Calculated properties

Q: What does PBE0-D3(BJ)//ωB97X-D3(BJ) give for the gas-phase dissociation SiCpF3 → SiCpF2 + F (remark: not checked against measurements)?
A: The 0 K bond dissociation energy is 6.69 eV.

Q: What does PBE0-D3(BJ) give for the gas-phase reaction Ir(Me-amd)(chd) → Ir(Me-amd) + chd (Me-amd: N,N'-dimethylacetamidinato, chd: 1,3-cyclohexadiene) (remark: not checked against measurements)?
A: The bond-breaking enthalpy at 298 K is 413.4 kJ/mol and the reaction entropy at 298 K and 1 bar is 201 J/(mol K).

Task: estimate the r2SCAN+rVV10 result for the TDMAHf/Ni(111) adsorption system (bare surface) (coverage 1.20 × 10¹⁴ cm⁻², molecular state).
Answer: substrate deformation energy E_def,sub 0.36 eV, adsorbate contribution to the deformation energy 2.64 eV, E_int between the deformed adsorbate and surface -5.92 eV and nonlocal correlation contribution to the adsorption energy (dispersion) -1.39 eV

Q: What does rev-vdW-DF2 give for the reaction Ru(PhEt)(chd)* → Ru(cyclo[C(CHCH3)CHCHCHCHCH])(chd)* + H* on Ru(0001) precovered with 10.1 H per nm² (1.59 nm² cell, PhEt: ethylbenzene, chd: 1,3-cyclohexadiene) (remark: this method missed its lab check on clean surfaces' barriers; the search may have missed a lower arrangement of the layer)?
A: The ETS − EIS, with the adsorbed reactant as initial state is 0.33 eV and the transition-state destabilisation relative to the clean surface, both energies referenced to the gas (positive = less stable) is 0.41 eV.

Task: estimate the hybrid DFT (HSE06) result for Cl_i migration in rutile GeO2 (path: the lowest for long-range travel along one line, charge +1) (remark: a rival form or path lies close; not checked against measurements).
Answer: lowest principal value of the elastic dipole difference, saddle point minus orientation-averaged ground state (positive = expansive) -20.4 eV, intermediate principal value of the saddle-point elastic dipole tensor relative to the orientation-averaged ground state (positive = expansive) 4.0 eV and highest principal value of the activation elastic dipole tensor (saddle point minus orientation-averaged ground state, positive for expansion) 8.7 eV

Task: estimate the optB88-vdW//rev-vdW-DF2 result for RhCl(CO) on CO-precovered Rh(211) (5.6 CO/nm²) (1.07 nm² surface supercell) (remark: the same calculation in rev-vdW-DF2 missed its lab check on clean surfaces; an adsorbed state may be short-lived).
Answer: formation energy w.r.t. Rh(s) + CH4(g) + H2O(g) + HCl(g) + H2(g) 0.24 eV and coverage-induced change in adsorption energy from the clean surface (positive if weaker) 0.76 eV

Task: estimate the scalar-relativistic r2SCAN result for an isolated pair of neutral Cl and Zr atoms (lowest electronic state found).
Answer: HOMO eigenvalue at an interatomic distance of 2 Å -2.95 eV

Q: What does optB88-vdW//rev-vdW-DF2 give for the reaction Hf(NH)Br* → HfNBr* + H* on Hf/N-terminated HfN(100) (remark: this method puts whole depositions too far uphill; the program warned about an electronic state)?
A: The reaction energy at infinite separation of the adsorbed species is 0.34 eV.

Q: What does PBE0-D3(BJ)//ωB97X-D3(BJ) give for the gas-phase protolysis Al(CH3CH(CH3)O)(CH3)2 + HI → Al(CH3)2I + CH3CH(CH3)OH?
A: The ΔHr(T = 298 K) is -23.1 kJ/mol.

Task: estimate the scalar-relativistic r2SCAN result for a two-atom system of uncharged Mg and K in free space (projectile: Mg, target: K at rest, energy: lab frame, scattering: classical, potential: repulsive part, state: lowest found) (remark: not checked against measurements).
Answer: elastic stopping cross section at 162 eV 247 eV Å², elastic stopping cross section at 486 eV 369 eV Å², elastic stopping cross section at 1622 eV 549 eV Å² and elastic stopping cross section at 4865 eV 682 eV Å²

Task: estimate the r2SCAN+rVV10 result for the reaction S-S + HF → S-F + H-S of one molecule with one S-S bond in GeS2 in the amorphous state (at one 2.05 Å bond picked as typical, with the attacked S bonded to 1 S and 1 Ge, and the leaving S to 2 S at an angle of 107° to the bond) (remark: a learned potential made the glass).
Answer: ZPE(pre-reaction complex) − ZPE(free molecule) − ZPE(empty glass) 0.05 eV and ZPVE contribution to the reaction energy ΔEr (w.r.t. the gas-phase reactant and guest-free glass) 0.02 eV

Q: What does r2SCAN + defect scattering theory give for an oxygen-for-aluminum substitution in HfAl3 (I4/mmm) (Al site (2b) in the TiAl3-type structure) (remark: not checked against measurements)?
A: The Tr(Δρ0)/(3c) (c → 0) is 46.6 μΩ cm per at.%, the Δρ0,a/c in the dilute limit is 43.8 μΩ cm per at.% and the residual resistivity increase per at.% of defects along [001], dilute limit is 52.0 μΩ cm per at.%.

Q: What does PBE0-D3(BJ)//ωB97X-D3(BJ) give for the gas-phase dissociative ionization e⁻ + GaMe(SH) → Ga(SH) + CH3⁺ + 2 e⁻ (remark: not checked against measurements)?
A: The 0 K thermochemical threshold energy is 11.19 eV.

Q: What does hybrid DFT (HSE06) give for a gallium–phosphorus divacancy in GaP (charge +2, spin 1, about Cs symmetry, nucleus: P with 3 Ga at 2.35 to 2.36 Å, with the most spin)?
A: The spin density integrated over the atom's Voronoi cell is 0.558 electrons, the s contribution to the site's PAW-sphere spin magnetisation is 0.027 electrons, the l = 1 component of the spin population in the atom's PAW sphere is 0.293 electrons and the atomic d spin population ρd (PAW sphere) is -0.001 electrons.

Q: What does PBEsol + defect scattering theory give for rhodium at a substitutional site in W (Im-3m)?
A: The dilute-limit defect resistivity per at.% is 8.74 μΩ cm per at.%.

Q: What does hybrid DFT (HSE06) give for wurtzite AlN with Y on 8.33% of the cation sites (stress-free, one quasi-random Al44Y4N48 cell, single domain) (remark: the same calculation in r2SCAN+rVV10 missed its lab check)?
A: The piezoelectric modulus d33 is 7.6 pm/V, the piezoelectric modulus d31 is -3.1 pm/V, the piezoelectric modulus d15 is -3.1 pm/V and the d33,f of a substrate-clamped film along the c axis is 5.35 pm/V.

Task: estimate the DFT (r2SCAN) result for La/Nb co-doped tetragonal HfO2 (P42/nmc) with 6.25% La and 6.25% Nb on the cation sites (fully relaxed Hf28La2Nb2O64 supercell, one special quasi-random structure) (remark: the same calculation in r2SCAN+rVV10 missed its lab check; the tetragonal cell is distorted, and is tetragonal only on average).
Answer: mean static dielectric constant at fixed strain 42.4, minimum principal static dielectric constant (clamped, constant strain) 21.0, intermediate principal clamped static permittivity ε^S 45.4 and largest principal static εr at constant strain 61.0

Q: What does B2GP-PLYP-D3(BJ)//ωB97X-D3(BJ) give for the gas-phase dissociation NEt → CH3CHN + H (parent molecule: ethylnitrene) (remark: not checked against measurements)?
A: The 0 K bond dissociation energy is 1.25 eV.

Task: estimate the DFT (r2SCAN) result for an O atom (bonded to 3 Ga; 2.69 Å from the defect) at an O vacancy holding one H (charge +1; as H on metal; the missing O was bonded to 2 In and 1 Ga; nearest metals Ga at 1.9 Å, In at 2.2 Å, In at 2.4 Å, Ga at 3.0 Å and Ga at 3.4 Å) in amorphous indium-gallium oxide (1:2 In:Ga) (remark: not checked against measurements; a learned potential made the glass; without the cell's charged background, about 0.2 eV higher per unit of positive charge; with the core hole its sign may differ).
Answer: O 1s binding energy shift without final-state effects, relative to the O average in the defect-free film 0.88 eV and initial-state ΔBE(O 1s) vs. the same atom without the defect 0.26 eV

Q: What does r2SCAN+rVV10 give for one Ir atom on free-standing monolayer 1H-MoTe2 with one Te vacancy in the upper face (at the transition state for passing through)?
A: The h above the central plane of the sheet is -2.52 angstrom, the net Bader charge of Ir is -0.57 e, the atomic moment of iridium by Hirshfeld analysis is 0.40 Bohr magnetons, the M_tot is 1 Bohr magnetons, the closest Ir–Te distance is 2.46 angstrom and the closest Ir–Mo distance is 2.58 angstrom.

Q: What does r2SCAN+rVV10 give for polar orthorhombic (Pca21) HfO2 with Gd on 6.25% of the cation sites, Ti on 3.12% of the cation sites and compensating vacancies on 1.56% of the O sites (stress-free, one quasi-random Hf29Gd2TiO63 cell, single domain, axis 1 the long one and 3 along the polarization as counted from fluorite) (remark: not checked against measurements)?
A: The elastic stiffness constant C11 is 380 GPa, the elastic stiffness constant C22 is 397 GPa, the elastic stiffness constant C33 is 397 GPa, the elastic stiffness constant C23 is 133 GPa, the elastic stiffness constant C13 is 120 GPa and the elastic stiffness constant C12 is 151 GPa.

Q: What does r2SCAN + dilute-defect thermodynamics give for Cu3Al (Pmmn) (0.2 at.% excess Cu, with the a axis shorter than b) (remark: this method missed its lab check on diffusion in compounds; a lower path may exist)?
A: The effective activation energy for diffusion along c via the Al antisite-vacancy pair at 300 °C (formation + migration) is 2.69 eV, the effective activation energy for diffusion along c via the Cu antisite-vacancy pair at 300 °C (formation + migration) is 2.11 eV and the effective diffusion activation energy parallel to c at 300 °C, divacancy mechanism, including formation and migration terms is 3.23 eV.

Q: What does r2SCAN+rVV10 give for Al_5 cluster adsorbed on Cu(100) (no chemical reaction with the support) (remark: this method missed its lab check; a larger cell may hold a lower, longer shape)?
A: The energy of the heaped or upright form less the flat-lying form is 0.27 eV.

Q: What does ωB97X-D3(BJ) give for the gas-phase formation of Ir(SiH3)(CO)3 and HCl from IrCl(CO)3 and SiH4 by silylation?
A: The newly formed Ir–Si bond distance in product 1 is 2.44 angstrom, the Mayer bond order between the newly bonded Ir and Si atoms in the first product is 0.73, the Ir Hirshfeld charge (first product) is -0.10 e, the r_H–Cl (new bond in product 2) is 1.28 angstrom and the Mayer bond order between the newly bonded H and Cl atoms in the second product is 0.99.